First-principles data

According to Tersoff (force field), cubic GaN has a total energy per atom referenced to the wurtzite (B4) structure of 0.000 meV/atom.